{"compound": "Mg6RhBi2", "space_group": "P-62m", "system": "(10-10) surface, 14.0 Å film", "method": "HSE06", "remark": "doubtful", "work function [eV]": 3.71}
{"compound": "Ir4Ni", "space_group": "R-3m", "method": "PBEsol+DMFT", "largest lasting moment of a d shell in the paramagnet [μB]": 0.182, "largest instantaneous moment of a d shell [μB]": 1.059, "mass enhancement of the quasiparticles": 1.186}
{"compound": "Ba6PtAs2", "space_group": "P-1", "system": "Co substituting for Pt, 1 in 4", "method": "PBEsol", "density of states within about 0.4 eV of the Fermi level [states/eV per atom]": 0.759}
{"compound": "K3VO4", "space_group": "I-42m", "system": "(100) surface, 8.3 Å film", "method": "HISS", "computed smallest direct gap [eV]": 4.674}
{"compound": "AlTi2W", "space_group": "P4/mmm", "system": "Al_W^{0}, 32-atom simulation cell", "method": "MS-PBEl", "density of states within about 0.4 eV of the Fermi level [states/eV per atom]": 0.617}
{"compound": "Cl6NaRb2Rh", "space_group": "P-3m1", "system": "(11-20) slab, 10.4 Å thick film", "method": "MS2", "electron affinity [eV]": 3.93}
{"compound": "CrFO4Y", "space_group": "C2/m", "system": "Vac_O^{0} (site 1 of 3), 28-site supercell, all Δμ = 0 relative to the elemental phases", "method": "LDA", "remark": "doubtful: it includes the strain energy of another functional's geometry", "formation energy [eV]": 4.14}
{"compound": "OSSi2Sr6", "space_group": "C2/m", "method": "r2SCAN", "hole mass (harmonic mean over directions) [m_e]": 0.281, "shear modulus (Hill average) [GPa]": 19.24, "Young's modulus (Hill average) [GPa]": 49.89, "Poisson's ratio (Hill average)": 0.296, "longitudinal speed of sound in a polycrystal [km/s]": 4.345, "transverse speed of sound in a polycrystal [km/s]": 2.337}
{"compound": "Au3Hf2", "system": "slab cut parallel to the (110) plane, ca. 7 Å thick, outermost gold exchanged for copper", "method": "HSE06", "density of states within about 0.2 eV of the Fermi level [states/eV per atom]": 0.422, "spin polarisation near the Fermi level [%]": -9.10, "largest spin moment on one atom [μB]": 0.264}
{"compound": "CdHgSSe", "space_group": "Cm", "system": "neutral S vacancy (site 4 of 4), 32-atom cell", "method": "M05", "computed widest gap near the Fermi level [eV]": 2.496, "computed gap between filled and empty levels [eV]": 2.496}
{"compound": "Br6Tl2Zr", "space_group": "R-3", "system": "Pb_Tl, site fraction 1/8", "method": "PET-OMat-S (machine-learned potential)", "remark": "doubtful: it includes the strain energy of another functional's geometry", "substitution energy [eV]": 0.36}
{"compound": "Hf3N4", "space_group": "C2/m", "system": "(001) slab, 5.4 Å thick film", "method": "HSE06", "ionization potential [eV]": 5.52}